DFT-PBEsol predicts that the (110) face of Ta4ZnB (tantalum zinc boride) in P4/mcc has a work function Φ of 4.08 eV.